DFT results

1. gaseous MnMe(CO)3, name: tricarbonyl(methyl)manganese: binary-encounter-Bethe (BEB) theory on Hartree-Fock orbitals with an ωB97M-V threshold (remark: not checked against measurements; Hartree-Fock's electronic state may differ from DFT's; a ground state's spin is unsure) electron-impact ionisation rate coefficient for Maxwellian electrons at kT = 2 eV 3.4e-16 m³/s, electron-impact ionisation rate coefficient for Maxwellian electrons at kT = 3 eV 2.3e-15 m³/s, electron-impact ionisation rate coefficient for Maxwellian electrons at kT = 5 eV 1.4e-14 m³/s, electron-impact ionisation rate coefficient for Maxwellian electrons at kT = 10 eV 7.9e-14 m³/s
2. gaseous ZnCl2(OMe2), name: dichloro(dimethyl ether)zinc: binary-encounter-Bethe (BEB) theory on Hartree-Fock orbitals with an ωB97M-V threshold (remark: not checked against measurements) electron-impact ionisation rate coefficient for Maxwellian electrons at kT = 2 eV 2.8e-16 m³/s, electron-impact ionisation rate coefficient for Maxwellian electrons at kT = 3 eV 2.6e-15 m³/s, electron-impact ionisation rate coefficient for Maxwellian electrons at kT = 5 eV 1.9e-14 m³/s, electron-impact ionisation rate coefficient for Maxwellian electrons at kT = 10 eV 1e-13 m³/s
3. gaseous GaCl(OEt), name: chloro(ethoxo)gallium: binary-encounter-Bethe (BEB) theory on Hartree-Fock orbitals with an ωB97M-V threshold (remark: not checked against measurements) electron-impact ionisation rate coefficient for Maxwellian electrons at kT = 2 eV 2.6e-16 m³/s, electron-impact ionisation rate coefficient for Maxwellian electrons at kT = 3 eV 2.2e-15 m³/s, electron-impact ionisation rate coefficient for Maxwellian electrons at kT = 5 eV 1.5e-14 m³/s, electron-impact ionisation rate coefficient for Maxwellian electrons at kT = 10 eV 8.1e-14 m³/s
4. gaseous SiH2(NCMe), name: (acetonitrile)dihydridosilicon: binary-encounter-Bethe (BEB) theory on Hartree-Fock orbitals with an ωB97M-V threshold (remark: not checked against measurements) electron-impact ionisation rate coefficient for Maxwellian electrons at kT = 2 eV 1.3e-15 m³/s, electron-impact ionisation rate coefficient for Maxwellian electrons at kT = 3 eV 6.2e-15 m³/s, electron-impact ionisation rate coefficient for Maxwellian electrons at kT = 5 eV 2.6e-14 m³/s, electron-impact ionisation rate coefficient for Maxwellian electrons at kT = 10 eV 9.8e-14 m³/s
5. gaseous GeH(NMe2)2, name: bis(dimethylamido)hydridogermanium: binary-encounter-Bethe (BEB) theory on Hartree-Fock orbitals with an ωB97M-V threshold (remark: not checked against measurements) electron-impact ionisation rate coefficient for Maxwellian electrons at kT = 2 eV 9.1e-16 m³/s, electron-impact ionisation rate coefficient for Maxwellian electrons at kT = 3 eV 5.2e-15 m³/s, electron-impact ionisation rate coefficient for Maxwellian electrons at kT = 5 eV 2.8e-14 m³/s, electron-impact ionisation rate coefficient for Maxwellian electrons at kT = 10 eV 1.4e-13 m³/s
6. gaseous MoF5(NHtBu), name: (tert-butylamido)pentafluoromolybdenum: binary-encounter-Bethe (BEB) theory on Hartree-Fock orbitals with an ωB97M-V threshold (remark: not checked against measurements; Hartree-Fock's electronic state may differ from DFT's) electron-impact ionisation rate coefficient for Maxwellian electrons at kT = 2 eV 1.1e-16 m³/s, electron-impact ionisation rate coefficient for Maxwellian electrons at kT = 3 eV 1.3e-15 m³/s, electron-impact ionisation rate coefficient for Maxwellian electrons at kT = 5 eV 1.2e-14 m³/s, electron-impact ionisation rate coefficient for Maxwellian electrons at kT = 10 eV 8.8e-14 m³/s
7. gaseous RhHCl2, name: dichlorohydridorhodium: binary-encounter-Bethe (BEB) theory on Hartree-Fock orbitals with an ωB97M-V threshold (remark: not checked against measurements; Hartree-Fock's electronic state may differ from DFT's; a ground state's spin is unsure) electron-impact ionisation rate coefficient for Maxwellian electrons at kT = 2 eV 1.8e-16 m³/s, electron-impact ionisation rate coefficient for Maxwellian electrons at kT = 3 eV 1.8e-15 m³/s, electron-impact ionisation rate coefficient for Maxwellian electrons at kT = 5 eV 1.3e-14 m³/s, electron-impact ionisation rate coefficient for Maxwellian electrons at kT = 10 eV 7.3e-14 m³/s
8. gaseous SnCl2(thf), name: dichloro(tetrahydrofuran)tin: binary-encounter-Bethe (BEB) theory on Hartree-Fock orbitals with an ωB97M-V threshold (remark: not checked against measurements) electron-impact ionisation rate coefficient for Maxwellian electrons at kT = 2 eV 5.4e-16 m³/s, electron-impact ionisation rate coefficient for Maxwellian electrons at kT = 3 eV 4.3e-15 m³/s, electron-impact ionisation rate coefficient for Maxwellian electrons at kT = 5 eV 2.8e-14 m³/s, electron-impact ionisation rate coefficient for Maxwellian electrons at kT = 10 eV 1.5e-13 m³/s
9. gaseous NbMe4, name: tetramethylniobium: binary-encounter-Bethe (BEB) theory on Hartree-Fock orbitals with an ωB97M-V threshold (remark: not checked against measurements; Hartree-Fock's electronic state may differ from DFT's) electron-impact ionisation rate coefficient for Maxwellian electrons at kT = 2 eV 7.8e-16 m³/s, electron-impact ionisation rate coefficient for Maxwellian electrons at kT = 3 eV 4.7e-15 m³/s, electron-impact ionisation rate coefficient for Maxwellian electrons at kT = 5 eV 2.7e-14 m³/s, electron-impact ionisation rate coefficient for Maxwellian electrons at kT = 10 eV 1.3e-13 m³/s
10. gaseous Ta(NEt2)3, name: tris(diethylamido)tantalum: binary-encounter-Bethe (BEB) theory on Hartree-Fock orbitals with an ωB97M-V threshold (remark: not checked against measurements; Hartree-Fock's electronic state may differ from DFT's) electron-impact ionisation rate coefficient for Maxwellian electrons at kT = 2 eV 5.6e-15 m³/s, electron-impact ionisation rate coefficient for Maxwellian electrons at kT = 3 eV 2.1e-14 m³/s, electron-impact ionisation rate coefficient for Maxwellian electrons at kT = 5 eV 8.3e-14 m³/s, electron-impact ionisation rate coefficient for Maxwellian electrons at kT = 10 eV 3.4e-13 m³/s
11. gaseous CuClBr, name: bromochlorocopper: binary-encounter-Bethe (BEB) theory on Hartree-Fock orbitals with an ωB97M-V threshold (remark: not checked against measurements; Hartree-Fock's electronic state may differ from DFT's) electron-impact ionisation rate coefficient for Maxwellian electrons at kT = 2 eV 2.6e-16 m³/s, electron-impact ionisation rate coefficient for Maxwellian electrons at kT = 3 eV 2.3e-15 m³/s, electron-impact ionisation rate coefficient for Maxwellian electrons at kT = 5 eV 1.5e-14 m³/s, electron-impact ionisation rate coefficient for Maxwellian electrons at kT = 10 eV 7.4e-14 m³/s
12. gaseous As4, name: tetraarsenic: binary-encounter-Bethe (BEB) theory on Hartree-Fock orbitals with an ωB97M-V threshold (remark: not checked against measurements) electron-impact ionisation rate coefficient for Maxwellian electrons at kT = 2 eV 1.4e-15 m³/s, electron-impact ionisation rate coefficient for Maxwellian electrons at kT = 3 eV 8.9e-15 m³/s, electron-impact ionisation rate coefficient for Maxwellian electrons at kT = 5 eV 4.3e-14 m³/s, electron-impact ionisation rate coefficient for Maxwellian electrons at kT = 10 eV 1.7e-13 m³/s
13. gaseous Ta(O)Me2, name: dimethyloxotantalum: binary-encounter-Bethe (BEB) theory on Hartree-Fock orbitals with an ωB97M-V threshold (remark: not checked against measurements; Hartree-Fock's electronic state may differ from DFT's) electron-impact ionisation rate coefficient for Maxwellian electrons at kT = 2 eV 4.1e-16 m³/s, electron-impact ionisation rate coefficient for Maxwellian electrons at kT = 3 eV 2.7e-15 m³/s, electron-impact ionisation rate coefficient for Maxwellian electrons at kT = 5 eV 1.7e-14 m³/s, electron-impact ionisation rate coefficient for Maxwellian electrons at kT = 10 eV 8.3e-14 m³/s
14. gaseous SeI3, name: selenium triiodide: binary-encounter-Bethe (BEB) theory on Hartree-Fock orbitals with an ωB97M-V threshold (remark: not checked against measurements) electron-impact ionisation rate coefficient for Maxwellian electrons at kT = 2 eV 1.1e-15 m³/s, electron-impact ionisation rate coefficient for Maxwellian electrons at kT = 3 eV 7.5e-15 m³/s, electron-impact ionisation rate coefficient for Maxwellian electrons at kT = 5 eV 4.1e-14 m³/s, electron-impact ionisation rate coefficient for Maxwellian electrons at kT = 10 eV 1.8e-13 m³/s
15. gaseous MeNO2, name: nitromethane: binary-encounter-Bethe (BEB) theory on Hartree-Fock orbitals with an ωB97M-V threshold (remark: not checked against measurements) electron-impact ionisation rate coefficient for Maxwellian electrons at kT = 2 eV 4.9e-17 m³/s, electron-impact ionisation rate coefficient for Maxwellian electrons at kT = 3 eV 5.5e-16 m³/s, electron-impact ionisation rate coefficient for Maxwellian electrons at kT = 5 eV 4.8e-15 m³/s, electron-impact ionisation rate coefficient for Maxwellian electrons at kT = 10 eV 3.2e-14 m³/s
16. gaseous TaF2(OH), name: difluoro(hydroxo)tantalum: binary-encounter-Bethe (BEB) theory on Hartree-Fock orbitals with an ωB97M-V threshold (remark: not checked against measurements; Hartree-Fock's electronic state may differ from DFT's) electron-impact ionisation rate coefficient for Maxwellian electrons at kT = 2 eV 6e-16 m³/s, electron-impact ionisation rate coefficient for Maxwellian electrons at kT = 3 eV 3e-15 m³/s, electron-impact ionisation rate coefficient for Maxwellian electrons at kT = 5 eV 1.3e-14 m³/s, electron-impact ionisation rate coefficient for Maxwellian electrons at kT = 10 eV 5.6e-14 m³/s
17. gaseous CoMe(CO), name: carbonyl(methyl)cobalt: binary-encounter-Bethe (BEB) theory on Hartree-Fock orbitals with an ωB97M-V threshold (remark: not checked against measurements; Hartree-Fock's electronic state may differ from DFT's) electron-impact ionisation rate coefficient for Maxwellian electrons at kT = 2 eV 2.3e-16 m³/s, electron-impact ionisation rate coefficient for Maxwellian electrons at kT = 3 eV 1.6e-15 m³/s, electron-impact ionisation rate coefficient for Maxwellian electrons at kT = 5 eV 1e-14 m³/s, electron-impact ionisation rate coefficient for Maxwellian electrons at kT = 10 eV 5.3e-14 m³/s
18. gaseous ScCl3(OH2), name: aquatrichloroscandium: binary-encounter-Bethe (BEB) theory on Hartree-Fock orbitals with an ωB97M-V threshold (remark: not checked against measurements; Hartree-Fock's electronic state may differ from DFT's) electron-impact ionisation rate coefficient for Maxwellian electrons at kT = 2 eV 2.4e-16 m³/s, electron-impact ionisation rate coefficient for Maxwellian electrons at kT = 3 eV 2.5e-15 m³/s, electron-impact ionisation rate coefficient for Maxwellian electrons at kT = 5 eV 1.8e-14 m³/s, electron-impact ionisation rate coefficient for Maxwellian electrons at kT = 10 eV 1e-13 m³/s
19. gaseous TaEtCl3, name: trichloro(ethyl)tantalum: binary-encounter-Bethe (BEB) theory on Hartree-Fock orbitals with an ωB97M-V threshold (remark: not checked against measurements; Hartree-Fock's electronic state may differ from DFT's) electron-impact ionisation rate coefficient for Maxwellian electrons at kT = 2 eV 5e-16 m³/s, electron-impact ionisation rate coefficient for Maxwellian electrons at kT = 3 eV 3.6e-15 m³/s, electron-impact ionisation rate coefficient for Maxwellian electrons at kT = 5 eV 2.4e-14 m³/s, electron-impact ionisation rate coefficient for Maxwellian electrons at kT = 10 eV 1.3e-13 m³/s
20. gaseous Nb(NH2)2, name: diamidoniobium: binary-encounter-Bethe (BEB) theory on Hartree-Fock orbitals with an ωB97M-V threshold (remark: not checked against measurements; Hartree-Fock's electronic state may differ from DFT's) electron-impact ionisation rate coefficient for Maxwellian electrons at kT = 2 eV 1.1e-15 m³/s, electron-impact ionisation rate coefficient for Maxwellian electrons at kT = 3 eV 5.6e-15 m³/s, electron-impact ionisation rate coefficient for Maxwellian electrons at kT = 5 eV 2.5e-14 m³/s, electron-impact ionisation rate coefficient for Maxwellian electrons at kT = 10 eV 9.6e-14 m³/s
21. gaseous HfI(NMe2)3, name: tris(dimethylamido)iodohafnium: binary-encounter-Bethe (BEB) theory on Hartree-Fock orbitals with an ωB97M-V threshold (remark: not checked against measurements; Hartree-Fock's electronic state may differ from DFT's) electron-impact ionisation rate coefficient for Maxwellian electrons at kT = 2 eV 1.5e-15 m³/s, electron-impact ionisation rate coefficient for Maxwellian electrons at kT = 3 eV 9.5e-15 m³/s, electron-impact ionisation rate coefficient for Maxwellian electrons at kT = 5 eV 5.2e-14 m³/s, electron-impact ionisation rate coefficient for Maxwellian electrons at kT = 10 eV 2.4e-13 m³/s
22. gaseous SnMe2(SiH3), name: dimethyl(silyl)tin: binary-encounter-Bethe (BEB) theory on Hartree-Fock orbitals with an ωB97M-V threshold (remark: not checked against measurements) electron-impact ionisation rate coefficient for Maxwellian electrons at kT = 2 eV 9.3e-16 m³/s, electron-impact ionisation rate coefficient for Maxwellian electrons at kT = 3 eV 5.4e-15 m³/s, electron-impact ionisation rate coefficient for Maxwellian electrons at kT = 5 eV 2.8e-14 m³/s, electron-impact ionisation rate coefficient for Maxwellian electrons at kT = 10 eV 1.2e-13 m³/s
23. gaseous AsOBr2, name: dibromooxoarsenic: binary-encounter-Bethe (BEB) theory on Hartree-Fock orbitals with an ωB97M-V threshold (remark: not checked against measurements; its ionization threshold is unsure) electron-impact ionisation rate coefficient for Maxwellian electrons at kT = 2 eV 2.5e-16 m³/s, electron-impact ionisation rate coefficient for Maxwellian electrons at kT = 3 eV 2.3e-15 m³/s, electron-impact ionisation rate coefficient for Maxwellian electrons at kT = 5 eV 1.6e-14 m³/s, electron-impact ionisation rate coefficient for Maxwellian electrons at kT = 10 eV 8.4e-14 m³/s
24. gaseous Ni(CO)3(CNMe), name: tricarbonyl(methyl isocyanide)nickel: binary-encounter-Bethe (BEB) theory on Hartree-Fock orbitals with an ωB97M-V threshold (remark: not checked against measurements; its ionization threshold is unsure; Hartree-Fock's electronic state may differ from DFT's) electron-impact ionisation rate coefficient for Maxwellian electrons at kT = 2 eV 3.3e-16 m³/s, electron-impact ionisation rate coefficient for Maxwellian electrons at kT = 3 eV 2.2e-15 m³/s, electron-impact ionisation rate coefficient for Maxwellian electrons at kT = 5 eV 1.4e-14 m³/s, electron-impact ionisation rate coefficient for Maxwellian electrons at kT = 10 eV 8.5e-14 m³/s